Ba2Y2O5 (space group C2/m), barium-site potassium (K(Ba)) by the study of a defect (r2SCAN, against HSE06's band edges, with one trapped carrier's self-interaction removed) => mid-gap defect formation energy in the most favourable chemical-potential limit -0.55 eV
InAsS4 (space group I-4), Cl on S's site by the study of a defect (r2SCAN+rVV10, against HSE06's band edges) => mid-gap defect formation energy in the most favourable chemical-potential limit 0.99 eV
Ca2Ge7O16 (space group P-4b2), native oxygen interstitial (O(i)) by the study of a defect (r2SCAN, against HSE06's band edges) => mid-gap defect formation energy in the most favourable chemical-potential limit 2.87 eV, interstitial E_f at EF = Eg/2 (elemental chemical potential) 1.77 eV
CdIn4Sb4Se (space group R3m), arsenic interstitial (As(i)) by the study of a defect (r2SCAN+rVV10, against HSE06's band edges) => mid-gap defect formation energy in the most favourable chemical-potential limit 2.11 eV, interstitial E_f at EF = Eg/2 (elemental chemical potential) 1.79 eV
Pb3O4 (space group P42/mbc), zinc interstitial (Zn(i)) by the study of a defect (r2SCAN, against HSE06's band edges, with one trapped carrier's self-interaction removed) => mid-gap defect formation energy in the most favourable chemical-potential limit 2.01 eV, interstitial E_f at EF = Eg/2 (elemental chemical potential) -0.59 eV
ferroelectric orthorhombic ZrO2, zirconium-site indium (In(Zr)) by the study of a defect (r2SCAN, against HSE06's band edges, with one trapped carrier's self-interaction removed) => mid-gap defect formation energy in the most favourable chemical-potential limit 0.16 eV
n = 3 Ruddlesden–Popper Sr4Ti3O10, strontium-site sodium (Na(Sr)) by the study of a defect (r2SCAN, against HSE06's band edges, with one trapped carrier's self-interaction removed) => mid-gap defect formation energy in the most favourable chemical-potential limit 0.28 eV
CuHg2InSe4 (space group Cm), sulfur interstitial (S(i)) by the study of a defect (r2SCAN+rVV10, against HSE06's band edges) => mid-gap defect formation energy in the most favourable chemical-potential limit 1.19 eV, interstitial E_f at EF = Eg/2 (elemental chemical potential) 0.91 eV
Mg3BiSb (space group P3m1), interstitial H by the study of a defect (r2SCAN, against HSE06's band edges) => mid-gap defect formation energy in the most favourable chemical-potential limit 1.72 eV
Mg2SeS (space group P-4m2), interstitial H by the study of a defect (r2SCAN, against HSE06's band edges) => mid-gap defect formation energy in the most favourable chemical-potential limit 1.83 eV
Al2CO (space group R-3m), aluminum-site iron (Fe(Al)) by the study of a defect (r2SCAN, against HSE06's band edges) => mid-gap defect formation energy in the most favourable chemical-potential limit 2.15 eV
Mg2SnGeN4 (space group Pmn21), palladium interstitial (Pd(i)) by the study of a defect (r2SCAN, against HSE06's band edges) => mid-gap defect formation energy in the most favourable chemical-potential limit 5.24 eV, interstitial E_f at EF = Eg/2 (elemental chemical potential) 4.23 eV
Lu2TiO5 (space group Cmcm), gold interstitial (Au(i)) by the study of a defect (r2SCAN, against HSE06's band edges) => mid-gap defect formation energy in the most favourable chemical-potential limit 1.84 eV, E_f(Au_i) at EF = E_VBM + Eg/2 with μ_Au at its elemental value 1.84 eV
Ba3Y2O6 (space group I4/mmm), yttrium-site magnesium (Mg(Y)) by the study of a defect (r2SCAN, against HSE06's band edges, with one trapped carrier's self-interaction removed) => mid-gap defect formation energy in the most favourable chemical-potential limit -0.15 eV
scheelite-type YVO4, yttrium-site nickel (Ni(Y)) by the study of a defect (r2SCAN, against HSE06's band edges) => mid-gap defect formation energy in the most favourable chemical-potential limit 1.82 eV
baddeleyite-type HfO2, fluorine interstitial (F(i)) by the study of a defect (r2SCAN, against HSE06's band edges) => mid-gap defect formation energy in the most favourable chemical-potential limit 1.15 eV, interstitial E_f at EF = Eg/2 (elemental chemical potential) -1.63 eV
3C-SiC, silicon-site indium (In(Si)) by the study of a defect (r2SCAN, against HSE06's band edges, with one trapped carrier's self-interaction removed) => mid-gap defect formation energy in the most favourable chemical-potential limit 3.71 eV
antiferroelectric PbZrO3, lead-site lithium (Li(Pb)) by the study of a defect (r2SCAN, against HSE06's band edges, with one trapped carrier's self-interaction removed) => mid-gap defect formation energy in the most favourable chemical-potential limit 0.12 eV
Ge4SeS3 (space group P-1), Bi on Ge's site by the study of a defect (r2SCAN+rVV10, against HSE06's band edges) => mid-gap defect formation energy in the most favourable chemical-potential limit 0.71 eV
La3ScO6 (space group R-3), nickel interstitial (Ni(i)) by the study of a defect (r2SCAN, against HSE06's band edges) => mid-gap defect formation energy in the most favourable chemical-potential limit 2.10 eV, interstitial E_f at EF = Eg/2 (elemental chemical potential) 2.10 eV
AlN, nitrogen-site carbon (C(N)) by the study of a defect (r2SCAN, against HSE06's band edges) => mid-gap defect formation energy in the most favourable chemical-potential limit 1.30 eV
BaV8O21 (space group P-1), Rh on V's site by the study of a defect (r2SCAN, against HSE06's band edges) => mid-gap defect formation energy in the most favourable chemical-potential limit 1.81 eV
Ga8SbAs7 (space group F-43m), interstitial O by the study of a defect (r2SCAN, against HSE06's band edges) => mid-gap defect formation energy in the most favourable chemical-potential limit 2.18 eV, interstitial E_f at EF = Eg/2 (elemental chemical potential) -0.98 eV
Ga3AlP4 (space group I-42m), gallium-site chromium (Cr(Ga)) by the study of a defect (r2SCAN, against HSE06's band edges) => mid-gap defect formation energy in the most favourable chemical-potential limit 1.51 eV, E_form (lowest-energy defect site, midgap EF, growth conditions favouring the defect) 1.51 eV